crystal & case & method & remark & upper-bound log10 k(p→∞) at 200 °C, with k in s⁻¹ & upper-bound log10 k(p→∞) at 300 °C, with k in s⁻¹ & upper-bound log10 k(p→∞) at 400 °C, with k in s⁻¹ \\
\hline
gas-phase reaction Hf(OMe)4 → Hf(OMe)3 + OMe & - & a collision-limit estimate on r²SCAN-D4//PBE0-D3(BJ) & not checked against measurements & -30.7 & -21.7 & -15.5 \\
the gas-phase reaction Mo(CO)5(CNMe) → Mo(CO)5 + CNMe & CNMe: methyl isocyanide & a collision-limit estimate on ωB97M-V//PBE0-D3(BJ) & not checked against measurements & -1.2 & 2.1 & 4.5 \\